Simulation summary

| crystal | space group | system | theory | remark | result | measured |
|---|---|---|---|---|---|---|
| SrTl₂ | P6₃/mmc | - | PBEsol | - | phonon-limited resistivity at 300 K 42 μΩ cm | - |
| Ac₂MgO₄ | I4/mmm | - | r2SCAN | - | volume 15 Å³/atom | - |
| CdAs₂ | Pna2₁ | - | HSE06+D3 | - | calculated band gap 1.8 eV | CdAs2 (I4122): band gap = 1.0 eV (298 K) |
| CsBiTa₂O₇ | Pmc2₁ | - | HSE06 | without LO-TO splitting | top optical phonon 961 cm-1 | - |
| Rh₂FeIn | Fm3̄m | transition: Curie | PBE force theorem | - | Curie-Weiss temperature by the force theorem 601 K; magnon bandwidth by the force theorem 87 meV; spin-wave stiffness by the force theorem 304 meV Å² | - |
| ZnSiSbAs | Cc | - | r2SCAN+rVV10 | - | volume 24 Å³/atom | - |
| ScRhH3 | Imma | - | r2SCAN | - | density 5.76 g/cm³; energy above competing phases 100 meV/atom; cohesive energy 3.83 eV/atom; states at Fermi level 0.45 per eV per atom | - |
| Li₁₅Cu₈Sn₆ | R3̄m | - | r2SCAN, for the best-conducting or the mean polarisation | - | energy of the lowest plasmon for the best-conducting or the mean polarisation 2.48 eV | - |